First-principles data

monoclinic hafnium(IV) oxide (space group P2₁/c), Si substituting for Hf adjacent to Si substituting for Hf, charge +1, spin 1/2, about C1 symmetry, nucleus: O with 3 Hf at 2.06 to 2.18 Å, 2.56 Å from the atom with the most spin
functional: HSE06
a_iso(¹⁷O): -5.08 MHz
anisotropic ¹⁷O hyperfine coupling constant b (A∥ = a + 2b): -2.35 MHz
¹⁷O quadrupole coupling constant: -1.00 MHz
EFG asymmetry parameter η: 0.79
net spin within the atom's Voronoi cell: 0.012 electrons
PAW-sphere s spin population of the atom: 0.001 electrons